DFT results

Ca4AuAgN2 in Pm, neutral Ca vacancy (site 1 of 4), 32-atom cell, μi = μi(pure element)
functional: AM05
remark: doubtful: it includes the strain energy of another functional's geometry
formation enthalpy: 4.0 eV